Calculated properties

Task: estimate the r²SCAN result for the tetragonal ZnGaAlSe4(102) surface [I-4, #82].
Answer: surface energy 0.57 J/m2

Q: What does r²SCAN give for the monoclinic Mg2PdGa3(111) surface [Cm, #8]?
A: The surface energy is 0.85 J/m2.

Task: estimate the r²SCAN result for the hexagonal scandium monoarsenide(10-10) surface [P63/mmc, #194].
Answer: surface energy 1.12 J/m2

Task: estimate the r2SCAN+rVV10 result for the (023) surface of BaGa2Se4 [Cccm] (remark: may be polar).
Answer: surface energy 0.53 J/m2

Q: What does PBEsol give for the orthorhombic Zr4GaC2(001) surface [Cmcm, #63]?
A: The surface energy is 2.00 J/m2.

Q: What does r²SCAN give for the orthorhombic Zr6O2N(102) surface [Pnnm, #58]?
A: The surface energy is 1.95 J/m2.

Q: What does r²SCAN give for the monoclinic ZrTaC(100) surface [C2/m, #12]?
A: The surface energy is 2.21 J/m2.

Q: What does r2SCAN+rVV10 give for the orthorhombic Zr4PbC2(023) surface [Cmcm, #63]?
A: The surface energy is 1.92 J/m2.

Q: What does r²SCAN give for the orthorhombic ruthenium diboride(110) surface [Pmmn, #59]?
A: The surface energy is 2.18 J/m2.

Q: What does r²SCAN give for the (210) surface of MgZr2Ga2 [P4/mbm]?
A: The surface energy is 1.77 J/m2.

Q: What does r²SCAN give for the hexagonal LaIr3Ga2(30-31) surface [P6/mmm, #191]?
A: The surface energy is 1.72 J/m2.

Q: What does r²SCAN give for the (100) surface of La2AuSi3 [Fmmm]?
A: The surface energy is 1.23 J/m2.

Task: estimate the r2SCAN+rVV10 result for the monoclinic trizinc diantimonide(001) surface [C2/m, #12].
Answer: surface energy 0.42 J/m2

Q: What does r²SCAN give for the (201) surface of K2TiO3 [Cmcm]?
A: The surface energy is 0.54 J/m2.

Task: estimate the r²SCAN result for the spinel MnSc2Se4(111) surface.
Answer: surface energy 0.68 J/m2

Q: What does r²SCAN give for the orthorhombic LaCu5Sn(011) surface [Pnma, #62]?
A: The surface energy is 1.23 J/m2.

Task: estimate the r²SCAN result for the (041) surface of La2Ni2Ag [Cmmm] (no spin).
Answer: surface energy 0.86 J/m2

Task: estimate the r²SCAN result for the (321) surface of V6CoPd [Pm-3].
Answer: surface energy 2.71 J/m2

Q: What does PBEsol give for the body-centered cubic vanadium metal(110) surface?
A: The surface energy is 2.69 J/m2.
In the lab, V (bcc, Im-3m) shows a mean surface energy of 2.5 J/m².

Q: What does r2SCAN+rVV10 give for the trigonal ordered HgSe0.2S0.8(11-22) surface [P3m1, #156]?
A: The surface energy is 0.36 J/m2.

Q: What does r²SCAN give for the WC-type vanadium mononitride(11-21) surface?
A: The surface energy is 3.63 J/m2.

Q: What does r²SCAN give for the orthorhombic silver gallate(110) surface [Pna21, #33]?
A: The surface energy is 0.94 J/m2.

Q: What does r²SCAN give for the cubic Ti6AuSn(321) surface [Pm-3, #200]?
A: The surface energy is 1.98 J/m2.

Task: estimate the r2SCAN+rVV10 result for a (0001)-oriented surface of rhombohedral (CS2)(S12) [R-3m, #166].
Answer: surface energy 0.14 J/m2